We ran r2SCAN ΔSCF on r2SCAN+rVV10 geometries on a surface O atom (bonded to H and 2 La, and to Zr of the adsorbate; level with the adsorbate-free surface's top heavy atom) beside the adsorbed product of the step O-Zr(NMe2)3* + H2O → O-Zr(NMe2)2(OH)* + HNMe2 (earlier: Zr(NMe2)4 binds at O-H and loses NMe2 as HNMe2) on hydroxylated hexagonal La2O3(0001), with 10.0 OH per nm² (coverage 0.83 per nm²) (remark: its lab check passed, but had no case like this; one of several forms of this termination; the surface is metastable, as it has a lower form; the substrate's O line converged slowly; the product may have lower forms; a little less sure, as it converged slowly) and found that its binding energy offset of the oxygen 1s photoemission peak from the substrate's own peak is 2.64 eV and its O 1s final-state shift vs. the substrate line is 1.33 eV. We ran r2SCAN ΔSCF on an O atom (bonded to 3 Hf at 2.01 to 2.12 Å; 2.6 Å from the defect's centre; 3.5 Å into the monoclinic HfO2(001) from the electrode's outer plane) at interstitial O (1.9 Å into the monoclinic HfO2(001) from the electrode's outer plane) in a stack of monoclinic-phase HfO2(001) capacitor with Ti3AlC(001) electrodes (remark: atoms' shifts narrowly missed their lab check; one small model of the interface; the stack's own moments are left out; the shift's zero is unsure by a few tenths of an eV) and found that its ΔBE(O 1s) vs. the defect-free m-HfO2(001) mean at 3–5.5 Å from the metal is -0.48 eV. We ran HSE06 ΔSCF on r2SCAN geometries on a defect pair of a Ta-on-Hf substitution and a Zr monovacancy in ordered Hf0.5Zr0.5O2 [Pc] (polar orthorhombic phase, Hf and Zr in alternate (001) planes, charge -3, atom: O with 1 Hf at 1.97 Å and 1 Zr at 1.97 Å, 2.2 Å from the defect) (remark: such values missed their lab check) and found that its ΔEB(O 1s) relative to the same site in the perfect lattice is -1.34 eV and its O 1s core-level shift with respect to the site-averaged pristine bulk value is -1.57 eV. We ran HSE06 ΔSCF on r2SCAN geometries on an O atom (neighbours In at 2.15 Å (which has 5 O), In at 2.24 Å (6 O), In at 2.37 Å (4 O), In at 2.45 Å (6 O); 3.46 Å from the defect) at an O vacancy holding one H (charge -1; as H on metal; the missing O was bonded to 3 In; nearest metals In at 1.7 Å, In at 1.9 Å, In at 2.3 Å, Zn at 3.0 Å and In at 3.8 Å) in indium zinc oxide (amorphous, 5 In per 1 Zn) (remark: not checked against measurements; a learned potential made the glass; it may ionize in a larger cell; metals trap two of the electrons, and in HSE06 such forms are almost never as stable as charge +1; without the cell's charged background, about 0.2 eV higher per unit of positive charge) and found that its XPS chemical shift ΔEb of the O 1s level relative to its mean in the defect-free film is -0.38 eV. We ran PBEsol ΔSCF on r2SCAN+rVV10 geometries on an O atom (bonded to C; one of 2 alike) of intact adsorbed RuCpEt(CO)2 on bare Cu(111) (coverage 1.14 per nm²) (remark: not checked against measurements) and found that its core-level O 1s binding-energy shift (relative to O bonded to C in gaseous RuCpEt(CO)2, after adding the adsorbate-free surface's work function) is -2.14 eV. We ran HSE06 ΔSCF on r2SCAN+rVV10 geometries on an O atom (in CHO2Ru; bonded to C and Ru; accepting an H bond from O; one of 2 alike) of the adsorbed product of the step O-Ru(C5H5)* + HCOOH → O-Ru(O2CH)* + CpH (earlier: RuCp2 binds at O-H and loses Cp as CpH) on α-cristobalite SiO2(101) slab with single (Q3) silanols at a coverage of 4.9 nm⁻² (coverage 0.61 per nm²) (remark: not checked against measurements; the product may have lower forms) and found that its EB(O 1s) − EB(O 1s, O bonded to C in HCOOH gas) is -0.49 eV. When an O atom (bonded to 1 P at 1.63 Å and 1 Si at 1.65 Å with an angle of 153°; bonded to the added P; at the Si/SiO2 interface at the channel's lower face) at a Si dangling bond (backed by two Si and one O) with P in place of the Si (charge 0; 0.4 Å into the Si from the Si/SiO2 interface at the channel's lower face) in a stack of HfO2/SiO2/Si(001) is calculated with PBEsol ΔSCF on HSE06 geometries (remark: atoms' shifts narrowly missed their lab check; one small model of the interface), the O 1s core-level shift relative to the same atom in the defect-free structure is 0.19 eV, the initial-state contribution to the O 1s core-level shift relative to the same atom without the defect is 0.41 eV and the O 1s ΔBE, final-state part (with defect minus without, same atom) is -0.22 eV. When an O atom (bonded to 2 Si at 1.61 to 1.62 Å with an angle of 150°; 2.3 Å from the defect's centre; 6.5 Å into the amorphous SiO2 from the other interface) at an O vacancy (charge +1; spin moment 1 μB; 5.9 Å into the amorphous SiO2 from the interface) in a stack of amorphous SiO2 with an amorphous Al2O3 overlayer is calculated with PBEsol ΔSCF on HSE06 geometries (remark: atoms' shifts narrowly missed their lab check; one small model of the interface; the mean of any spin-split line), the O 1s core-level shift relative to the same atom in the defect-free structure is 0.70 eV.